## Mo4SSe7 (space group Cm), sheet, 1 layer
rev-vdW-DF2 results
electron effective mass m*: 0.62 m₀

## Cd2Mg3ZnO6 (space group No. 1)
r²SCAN results
electron effective mass m*: 0.28 m₀

## In2GaAlO6 (space group No. 146)
PBEsol+D3(BJ) results
electron effective mass m*: 0.21 m₀

## Bi4SeS4Te (space group No. 8)
revTPSS results
electron effective mass m*: 0.19 m₀

## ZnI2O6 (space group No. 143)
PBEsol+D3 results
electron effective mass m*: 0.78 m₀

## MgCdZn8Se10 (space group No. 6)
LDA results
electron effective mass m*: 0.09 m₀

## Ca3AsPO8 (space group No. 160)
GGA-PBE results
electron effective mass m*: 0.50 m₀

## Sc2AlInN4 (space group Pmm2)
GGA-PBE results
electron effective mass m*: 0.58 m₀

## YIn2Ga9N12 (space group P1)
r²SCAN results
electron effective mass m*: 0.16 m₀

## ordered Sn0.5Si0.5O2 (space group No. 5)
RPBE+D3 results
electron effective mass m*: 0.65 m₀

## ordered GaSe0.25S0.75 (space group No. 8), freestanding sheet, 2 layers
PBEsol+D3(BJ) results
electron effective mass m*: 0.19 m₀

## 3R-molybdenum(IV) sulfide (space group No. 160), freestanding sheet, 2 layers
LDA results
remark: doubtful
electron effective mass m*: 0.76 m₀

## ordered PtSe0.25S1.75 (space group No. 156)
r²SCAN+D3(BJ) results
electron effective mass m*: 0.29 m₀

## BaCaMoWO8 (space group No. 82)
r²SCAN results
electron effective mass m*: 2.57 m₀

## gold monoiodide (AuI) (space group No. 138), freestanding sheet, 3 layers
PBE+D3(BJ) results
electron effective mass m*: 0.65 m₀

## ordered Na0.5Li1.5S3 (space group No. 8)
GGA-PBE results
remark: doubtful
electron effective mass m*: 0.38 m₀